DFT results

Task: estimate the r2SCAN+rVV10 result for Ga2Te3 (space group Cc).
Answer: magnetization M 0.00 μB/atom